Calculated properties

- Y2Ni4AgGe3 (P-4m2): DFT-r2SCAN states at the Fermi level per eV per atom of its element (Y 4d) 0.72, states at the Fermi level per eV per atom of its element (Ni 3d) 0.67, states at the Fermi level per eV per atom of its element (Ag 4d) 0.11, states at the Fermi level per eV per atom of its element (Ge 4s) 0.038, states at the Fermi level per eV per atom of its element (Ge 4p) 0.48
- AuInSn (P-1): DFT-r2SCAN states at the Fermi level per eV per atom of its element (Au 5d) 0.077, states at the Fermi level per eV per atom of its element (In 5s) 0.12, states at the Fermi level per eV per atom of its element (In 5p) 0.23, states at the Fermi level per eV per atom of its element (Sn 5s) 0.11, states at the Fermi level per eV per atom of its element (Sn 5p) 0.25